Calculated properties

Rh4Ir3Zn (space group No. 12) by r2SCAN meta-GGA -> states at the Fermi level 0.73 per eV per atom
ScCoGe (space group No. 129) by r2SCAN meta-GGA -> largest spin moment within a sphere 0.98 μB